First-principles data

| Formula | Space group | Case | Functional | Cleavage energy [J/m²] |
|---|---|---|---|---|
| NbSnSe$_{2}$Te$_{2}$ | P2/m, #10 | freestanding sheet, 1 ML | rev-vdW-DF2 | 0.4 |